Within r2SCAN, Au substituting for V in zircon-type LuVO4 (I41/amd) (1 in 8) (remark: doubtful: two programs disagree under PBEsol) is found to have a substitution energy of 12.64 eV.
A S dopant on a P site in tetragonal Cd₂GeSiP₄ (I4̄, No. 82) (substitution level 1/20) was studied in r2SCAN, where its substitution energy equals 0.31 eV.
Within HSE06, a Cu dopant on a Pt site (14-fold site) in tetragonal Pt₃NiAl₄ (P4/mmm, No. 123) (substitution level 1/12) is found to have a substitution energy of 1.10 eV.
A Hg dopant on an In site (site 4 of 4) in tetragonal Ca₂LaIn₉ (P4/mmm, No. 123) (substitution level 1/18) was studied in vdW-DF-C09 (remark: doubtful: it includes the strain energy of another functional's geometry), where its substitution energy equals -0.52 eV.